HfNb3S6 (hafnium niobium sulfide) (R-3) was studied in MACE-MPA-0 (machine-learned potential), where its ΔEf equals -1.06 eV/atom.
Within SCAN, InNi2Si2 (indium nickel silicide) (I4/mmm) (remark: doubtful: it includes the strain energy of another functional's geometry) is found to have a ΔEf of -0.14 eV/atom.
Fe3Pt6MnNi2 intermetallic (C2/m) was studied in PBEsol (remark: not the ground state), where its magnetic moment per atom equals 1.33 μB per atom.
Within r2SCAN+SOC, Ga3Mo3Nb3Ti2Sc (Cmm2) is found to have an electronic DOS in a window of about ±0.4 eV centered on the Fermi energy of 0.525 states/eV per atom and an alloy formation enthalpy from the P4mm parent compounds TiNbMoGa and ScNbMoGa of 6.181 meV/atom.
VRh7 intermetallic (Fm-3m) was studied in PBEsol, where its room-temperature resistivity equals 10.4 μΩ cm.
Within r²SCAN, CdY3C (cadmium yttrium carbide) (Pm-3m) is found to have a directionally averaged bare plasma frequency of 2.203 eV and a ρ × λ (directional average) of 16.36 10⁻¹⁶ Ω m².
ordered Sn0.625Si0.375 (Amm2) was studied in WC (remark: doubtful: it includes the strain energy of another functional's geometry), where its ΔEf equals 0.13 eV/atom.
AlInSTe (Pm) (biaxially strained by -1% in the (001) plane) was studied in PBEsol, where its maximum first-shell Al–neighbour separation r_max equals 2.727 angstrom and its strain along the (001) plane normal equals 0.507 %.